We ran r²SCAN on Pd7GaP2Te2 in I4/mmm and found that its DOS at the Fermi level is 0.27 per eV per atom.
We ran r²SCAN on Nb$_2$Ge in I4/mmm, tetragonal and found that its DOS at the Fermi level is 0.49 per eV per atom.
We ran r²SCAN on TaV5W4 in P4/mmm and found that its DOS at the Fermi level is 1.01 per eV per atom.
We ran r²SCAN on Mo$_2$V$_5$Ti$_2$ in C2/m, monoclinic and found that its DOS at the Fermi level is 1.04 per eV per atom.